low-density amorphous InGaZnO4 (5.53 g/cm³), Zn atom (bonded to 4 O at 1.87 to 2.10 Å), quenched, defect-free, sample ID 1 by LAK on r2SCAN geometries (remark: such values missed their lab check; a learned potential made the glass; the sign means little, as η is near 1) => electric quadrupole interaction constant C_Q(⁶⁷Zn) 27.0 MHz